[r²SCAN] Ba3Si4 (001) surface in P4_2/mnm, No. 136, terminated by half a layer of Ba, with Ba beneath: surface energy γ = 0.68 J/m²
[r²SCAN with HSE06 band edges] Ag2BeGeS4 in I-4, No. 82, Fe(Ge) (remark: further charges may be stable): (0/−) level relative to the valence band maximum = 0.88 eV, (0/−) level's depth below the conduction band minimum = 1.78 eV, (−/2−) level relative to the valence band maximum = 2.49 eV, (−/2−) level's depth below the conduction band minimum = 0.17 eV
[HSE] double perovskite LiLa2SbO6 (010) surface, O-terminated, with O beneath, from the bulk band edges: IP = 7.38 eV
[HSE] HfZrO4 in P21/c, (100) surface, ending in O over Hf, from the bulk band edges: IP = 7.63 eV
[r²SCAN] cubic Ni4N (111) surface, terminated by 4 Ni, with N beneath: E_vac − EF = 4.97 eV
[r²SCAN with HSE06 band edges] Ba2ZnO3 in C2/c, No. 15, Eu(Ba), 8f lattice site located at 0.24, 0.1, 0.93: emission bandwidth at 300 K for hole capture by a center of charge 0 = 0.52 eV
[r²SCAN] rhombohedral B4C in R-3m, (01-12) surface, ending in B over 2 B, from the bulk band edges: IP = 5.54 eV
[r²SCAN] antiperovskite Cr3AsN, v(Cr)^{0}, 8h site at (0.17, 0.67, 0), Cr-rich conditions: energy of formation = 0.51 eV
[r²SCAN] NbFeSb in F-43m, (111) surface, ending in Nb over Fe, from the bulk band edges: electron affinity = 2.80 eV
[PBE0] monoclinic ZrO2 in P2_1/c, No. 14, C(O)–Al(Zr) center (remark: the host may rearrange around Al_Zr–C_O(+5); Al_Zr–C_O(+5) may not be converged): (5+/3+) level relative to the valence band maximum = 2.62 eV
[r²SCAN] CaCu5 in P6/mmm, (10-11) surface, ending in half a plane of Cu over Cu and Cu and, on the other side, ending in half a plane of Cu over CaCu2: surface energy averaged over both terminations = 1.42 J/m², average of the principal surface stresses (mean of both faces, tension positive) = 1.1 N/m
[r²SCAN] SrRu1.5Sb0.5O6 in P-31m, random alloy: average magnitude of the local Ru spin moment (atomic spheres) = 1.44 Bohr magnetons